We ran PBEsol on SnSiO₄ [Cmmm] (lattice fixed to that of GeSiO₄) and found that its minimum optical phonon frequency ω_min at the Γ point (imaginary modes negative) is -134.4 cm⁻¹ and its average ε_∞ is 3.652.